Compound & Space group & Case & Method & Remark & Result \\
\hline
bixbyite In2O3 & - & carbon substituting for oxygen (C_O), M_tot = 1 μ_B at q = +3, M_tot = 0 μ_B at q = +2 & DD-r2SCAN & it has rearranged away from the named sites; a lower state was found; one charge is never the lowest (negative U); from an extrapolated curve; such barriers missed their lab check, and real ones can be far lower & classical capture barrier from the configuration-coordinate curves (electron capture at charge +3) 0.09 eV; Marcus capture barrier (electron capture at charge +3) 0.05 eV \\
4H-SiC & P63mc & C on Si's site next to Ti on Si's site, 4H polytype, charge -1, spin 1/2, on the quasi-cubic site of Si and the quasi-cubic site of Si, about C1 symmetry, nucleus: C with 4 C at 1.60 to 1.68 Å, part of the defect, 3.1 Å from the atom with the most spin & DD-PBE0 on HSE06 geometries & - & isotropic ¹³C hyperfine coupling a 78.3 MHz; axial ¹³C hyperfine coupling b (A∥ = a + 2b) 1.97 MHz; net spin on the atom (in its Voronoi cell) 0.026 electrons \\
alpha-quartz SiO2 & P3221 & hafnium-hafnium pair (Hf_Si–Hf_Si), charge +1, spin 1/2, about C1 symmetry, nucleus: Hf with 6 O at 1.90 to 2.84 Å, part of the defect, 2.14 Å from the atom with the most spin & HSE06 & - & net spin on the atom (in its Voronoi cell) -0.020 electrons; net s spin on the atom (in its PAW sphere) -0.001 electrons; net p spin on the atom (in its PAW sphere) -0.001 electrons; net d spin on the atom (in its PAW sphere) -0.021 electrons \\
diffusion of the interstitial B along the Σ5 (210)[001] symmetric tilt grain boundary in fluorite NiSi2 & - & - & PBEsol & not checked against measurements; a path might leave an antisite behind & migration barrier (along [001]) 1.71 eV; migration barrier (along [1-20]) 1.71 eV \\
amorphous InGaZnO4 of low density (5.53 g/cm³) & - & Ga atom (neighbours O at 1.83, 1.84, 1.86 and 1.91 Å; nearest metal In at 3.02 Å; 5.27 Å from the defect) at an O vacancy holding one H (charge 0; as H on metal; the missing O was bonded to 1 In and 2 Zn; nearest metals Zn at 1.5 Å, Zn at 2.2 Å, In at 2.3 Å, Ga at 3.0 Å and Zn at 3.4 Å) & r2SCAN & not checked against measurements; a learned potential made the glass; it may ionize in a larger cell; this method's Ga and In couplings were 30 to 70% too small in two measured radicals; the isotropic part lacks core polarization; this form is never the stable one in HSE06 & isotropic ⁶⁹Ga hyperfine coupling 54.2 MHz; principal ⁶⁹Ga hyperfine value (smallest in size) 52.0 MHz; principal ⁶⁹Ga hyperfine value (middle in size) 52.0 MHz; principal ⁶⁹Ga hyperfine value (largest in size) 58.5 MHz \\
CH3CH2CH2CH on the (101) face of Al/Cu-terminated θ-CuAl2 & - & - & rev-vdW-DF2 & - & net Bader charge on the adsorbate -1.18 e; work function change on adsorption (one adsorbate per 1.41 nm²) -0.23 eV; highest harmonic wavenumber of the adsorbate 3006 cm-1 \\
bare Cu(111) & - & ordered monolayer of the carboxylic acid C8H8O2 (R-COOH → RCOO* + ½ H2, R = benzyl), 4.55 molecules per nm², 2 per cell & BEEF-vdW on rev-vdW-DF2 geometries & this kind of calculation missed its lab check; such changes were mostly too negative & change in work function on coating -0.64 eV \\
AlN & - & zirconium substituting for aluminum (Zr_Al), charge state -1, 2 unpaired electrons, free-carrier scattering neglected, defect concentration 1 × 10²⁰ cm⁻³, directionally averaged & HSE06 (partly with r2SCAN force constants) + T-matrix and Boltzmann transport & the same calculation in r2SCAN missed its lab check on dopants that give free carriers; the defect's scattering is probably a little low; leaves out scattering by the defect's spin or reorientation; from a small supercell, whose images affect the defect strongly & reduction of the lattice thermal conductivity at 300 K 66 %; added thermal resistivity at 300 K 5.8 m K/kW \\
antimonselite (Sb2Se3) & - & tantalum substituting for antimony (Ta_Sb), Wyckoff position 4c, coordinated by 5 Se at an average distance of 2.84 Å & HSE06 & - & zero phonon line (hole capture at charge +1) 1.05 eV \\
RuSi & Pm-3m & lithium interstitial (Li_i) & RPBE on r2SCAN geometries & not checked against measurements; it pushes an atom of Si off its site & solution energy (against bulk Li) 4.79 eV \\
Ru(acac)2(CO)2 adsorbed on Al-terminated RuAl(100) & - & acac: acetylacetonate & rev-vdW-DF2 & - & zero-point energy change on adsorption -0.09 eV; work function change on adsorption (one adsorbate per 1.61 nm²) 0.57 eV \\
Sn incorporated on the Si sublattice where Si-terminated CoSi2(111) meets Ru(0001) in a coincidence lattice & - & 1 solute per 0.86 nm², 7:13 surface unit cell match, twist angle 5.2°, Ru strain 2% and 2% & r2SCAN & this method missed its lab check; an idealized interface, with no sites tried inside the Ru; the conductor would break within itself first & Rice-Wang change in the work of separation per solute atom (negative if embrittling) (solute on the CoSi2 fracture surface) -1.37 eV; change in the work of separation per area (solute on the CoSi2 fracture surface) -0.26 J/m² \\